Calculated properties

r2SCAN meta-GGA gives Nb$_2$Ni$_3$Si [R$\bar{3}$m] an average DOS within approximately ±0.4 eV of the Fermi level of 1.187 states/eV per atom.

r2SCAN meta-GGA predicts that PS$_9$Se$_2$Ta$_2$W$_4$ [P1] (closely spaced dopants) has an average DOS within approximately ±0.4 eV of the Fermi level of 0.282 states/eV per atom.

r2SCAN+rVV10 gives C15 NbCo2 [Fd-3m] an average DOS within approximately ±0.4 eV of the Fermi level of 1.418 states/eV per atom.

BEEF-vdW predicts that HfO$_8$TiW$_2$ [Immm] has an average DOS within approximately ±0.4 eV of the Fermi level of 0.352 states/eV per atom.

DFT (PBEsol) predicts that the point defect Li$_{\mathrm{Cu}}$ in Ag$_5$Cu [Amm2] (substitution level 1/6) has an average DOS within approximately ±0.4 eV of the Fermi level of 0.281 states/eV per atom.

r2SCAN+SOC gives AsN$_5$TaZr$_5$ [P1] (pair in the far arrangement) an average DOS within approximately ±0.4 eV of the Fermi level of 0.347 states/eV per atom.

optB88-vdW predicts that the neutral point defect Ge$_{\mathrm{Sn}}$ in ordered Sn$_{0.125}$Ge$_{0.75}$Si$_{0.125}$ [R3] (simulation box of 32 atoms) has an average DOS within approximately ±0.4 eV of the Fermi level of 0.217 states/eV per atom.

r2SCAN meta-GGA gives Ge$_3$Zr$_5$ [P6$_3$/mcm] an average DOS within approximately ±0.4 eV of the Fermi level of 0.495 states/eV per atom.

DFT (PBEsol) gives the neutral point defect V$_{\mathrm{Cu}}$ in AlCuIrTi [F$\bar{4}$3m] (simulation box of 32 atoms) an average DOS within approximately ±0.4 eV of the Fermi level of 0.678 states/eV per atom.

MVS predicts that CrZrTaC3 [Imm2] has an average DOS within approximately ±0.4 eV of the Fermi level of 0.313 states/eV per atom, a spin polarisation near the Fermi level of 45.60 % and a maximum site-projected spin moment of 2.533 Bohr magnetons.

r2SCAN meta-GGA gives a neutral Co vacancy in TiCo2Ni [P4/mmm] (32-atom cell) (remark: doubtful) an average DOS within approximately ±0.4 eV of the Fermi level of 0.548 states/eV per atom, a spin polarisation near the Fermi level of -80.30 %, a net magnetic moment of the simulation cell (spin only) of 13.18 Bohr magnetons and a maximum site-projected spin moment of 1.411 Bohr magnetons.

HSE06 hybrid DFT predicts that the point defect Mo$_{\mathrm{Pt}}$ in Pt (platinum) (substitution level 1/27) has an average DOS within approximately ±0.4 eV of the Fermi level of 1.067 states/eV per atom.

r2SCAN meta-GGA gives Yb2MnS4 [I41/amd] (remark: 4f moments left out) an average DOS within approximately ±0.4 eV of the Fermi level of 0.001 states/eV per atom and a maximum site-projected spin moment of 4.368 Bohr magnetons.

HSE06 hybrid DFT gives Cr$_3$HfN$_6$Ti$_2$ [P3m1] an average DOS within approximately ±0.4 eV of the Fermi level of 0.207 states/eV per atom, a spin polarisation near the Fermi level of -10.16 % and a maximum site-projected spin moment of 2.602 Bohr magnetons.

HSEsol predicts that the neutral point defect V$_{\mathrm{P}}$ (4-fold site) in Ba$_3$Cu$_4$P$_4$ [P$\bar{3}$m1] (simulation box of 33 atoms) has an average DOS within approximately ±0.4 eV of the Fermi level of 0.179 states/eV per atom.

HSE06 hybrid DFT predicts that a neutral Ag interstitial in SrAg2BiF8 [P-1] (36-atom cell) (remark: doubtful: the average over energy may be far from the value at the Fermi level itself, and can even change the other way) has an average DOS within approximately ±0.4 eV of the Fermi level of 0.356 states/eV per atom.